DFT results

When an isolated In adatom at a close-packed step edge of Al(100) is calculated with transition-state theory on r²SCAN+rVV10 (remark: this method missed its lab check on barriers), the rate per path of hopping along the step's foot (25 °C) is 3.5e+09 s⁻¹, the rate per path of hopping along the step's foot (100 °C) is 1.2e+10 s⁻¹ and the rate per path of hopping along the step's foot (250 °C) is 4.9e+10 s⁻¹. We ran transition-state theory on PBEsol on a single Zn adatom at an A step (with a square microfacet) of Pd(111) (remark: the same calculation in r2SCAN+rVV10 missed its lab check on barriers) and found that its rate per path of hopping along the step's foot (25 °C) is 55000 s⁻¹, its rate per path of hopping along the step's foot (100 °C) is 2.1e+06 s⁻¹, its rate per path of hopping along the step's foot (250 °C) is 1.4e+08 s⁻¹ and its rate per path of hopping along the step's foot (400 °C) is 1.4e+09 s⁻¹.